Simulation summary

gaseous MnOF2, name: difluorooxomanganese
functional: ωB97M-V//ωB97X-D3(BJ)
remark: not checked against measurements
electron affinity E(optimized neutral) − E(optimized anion): 3.10 eV